DFT results

Q: What does GW (G0W0@PBE) give for ordered MoS0.5Se1.5 [P3m1, #156] (+1.5% shear strain between [1-100] and [11-20])?
A: The calculated band gap is 1.05 eV.

Q: What does DFT-HSE06 give for the yttrium aluminum nitride YAl3N4 [Pm-3m, #221]?
A: The calculated band gap is 2.80 eV.

Q: What does DFT (LDA) give for hexagonal GeSb2Te4 [R-3m, #166]?
A: The calculated band gap is 0.25 eV.

Task: estimate the DFT (LDA) result for the titanium niobium silicide TiNb2Si6 [C222, #21].
Answer: calculated band gap 0.00 eV

Task: estimate the GW (G0W0@PBE) result for CuGaW2O8 [P2] (+2.25% shear strain between [001] and [010]).
Answer: calculated band gap 0.90 eV

Q: What does mBJ give for ordered Mg0.25Cd0.75S [R3m, #160]?
A: The calculated band gap is 2.90 eV.

Task: estimate the DFT-HSE06 result for WCl6 [Im-3m] (+0.5% biaxial strain in the (001) plane).
Answer: calculated band gap 2.59 eV

Task: estimate the PBE+D4 result for MgCd5S3Se3 [P3m1] (-1.5% biaxial strain in the (0001) plane, other dimensions held).
Answer: calculated band gap 0.84 eV